Simulation summary

MACE-MPA-0 (machine-learned potential) gives TiMoHfO6 (space group P3m1) (remark: without LO-TO splitting) a highest zone-center phonon of 554 cm-1. PET-MAD-S 1.6 (machine-learned potential) gives ordered MgSe0.4Te0.6 (space group R3m) (remark: without LO-TO splitting) a highest zone-center phonon of 321 cm-1. PET-OMat-S (machine-learned potential) gives lead iron tantalate (space group P4/mmm) (remark: without LO-TO splitting) a highest zone-center phonon of 703 cm-1. DFT-PBEsol gives alpha-cuprous aluminum tetrachloride (+1% uniaxial strain along [001]) (remark: without LO-TO splitting) a highest zone-center phonon of 501 cm-1.